Calculated properties

| formula | method | average volume per atom [Å³/atom] |
|---|---|---|
| gamma-germanium(IV) nitride | PET-MAD-S 1.6 (machine-learned potential) | 9.9 |